Calculated properties

hydroxylated α-cristobalite SiO₂(101) (single silanols, 4.9 OH/nm²), band of the C-C stretch of CH3 bonded to C (one mode per cell) at the reacting site after the step O-SiMe3* + AlMe2(OiPr) → O-AlMe(OiPr)* + SiMe4 (earlier: SiMe3(NMe2) binds at O-H and loses NMe2 as HNMe2), 1.6 nm² cell by r²SCAN+rVV10 (remark: the product may have lower forms) => mean length of the stretching bonds 1.518 Å, Cartesian force constant between the bond's two atoms (along the bond) 18.4 eV/Å², share of the named motion in the band 63 %